DFT results

Task: estimate the optB88-vdW//r2SCAN+rVV10 result for H2 adsorbed on a full inhibitor layer of butanoic acid (bound by nPrCOOH → C4H7O2* + ½ H2; 5.6 per nm²) on bare TiN(100) slab (A = 1.78 nm² per cell) (remark: r2SCAN+rVV10 missed its lab check on layers' densities and losses).
Answer: E_ads of the molecule (negative = bound) -0.07 eV

Q: What does transition-state theory on ωB97M-V//r2SCAN+rVV10 give for the reaction O-H* + HfCp(OMe)3 → O-Hf(OMe)3* + CpH (HfCp(OMe)3 = (cyclopentadienyl)trimethoxohafnium) at a full inhibitor layer of aniline (bound by aniline + OH* → C6H6N* + H2O; 4.2 per nm²) on amorphous HfO2 surface with an OH density of 6.7 nm⁻² (lateral cell area 1.19 nm², under 10 Pa of gas) (remark: not checked against measurements; from a constrained structure, not a true saddle; one patch of a glass that a learned potential made; the final products' energy is unknown; with estimated vibrations)?
A: The log10 of the net turnover frequency in s⁻¹ at 150 °C, neglecting competing reactions is -43.1, the log10 of the net turnover frequency in s⁻¹ at 250 °C, neglecting competing reactions is -36.3 and the log10 of the net turnover frequency in s⁻¹ at 350 °C, neglecting competing reactions is -31.6.

Task: estimate the transition-state theory on HSE06-D3(BJ)//r2SCAN+rVV10 result for the reaction O-H* + Co(iPr-amd)2 → O-Co(iPr-amd)* + HiPr-amd (Co(iPr-amd)2 = bis(N,N'-diisopropylacetamidinato)cobalt) at a full inhibitor layer of (dimethylamino)trimethylsilane (bound by SiMe3(NMe2) + H* → SiC3H9* + C2H7N; 2.8 per nm²), less one molecule per cell, on amorphous SiO2 surface with an OH density of 4.1 nm⁻² (lateral cell area 1.45 nm², under 10 Pa of gas) (remark: not checked against measurements; one patch of a glass that a learned potential made; the slab has a lower form; with estimated vibrations).
Answer: Arrhenius activation energy of the reaction from the adsorbed state at 250 °C 0.45 eV, log10(k/s⁻¹) from the adsorbed state at 250 °C 6.6, log10 of the backward rate constant (s⁻¹) at 250 °C 5.6, Arrhenius activation energy for desorption of the gaseous product at 250 °C 1.10 eV, log10 k_des (k_des in s⁻¹) for the gaseous product at 250 °C 8.6 and log10 of the reactive sticking probability at 250 °C -6.3

Task: estimate the transition-state theory on optB88-vdW//r2SCAN+rVV10 result for bis(ethylcyclopentadienyl)ruthenium adsorbed on a full inhibitor layer of butanethiol (bound by BuSH → C4H9S* + ½ H2; 5.3 per nm²) on W(110), with half a layer of O in threefold hollows (2×1) (1.70 nm² cell, gas at 10 Pa) (remark: not checked against measurements; with estimated vibrations).
Answer: base-10 logarithm of the equilibrium fractional coverage of the intact adsorbate at 250 °C, without reactions -7.3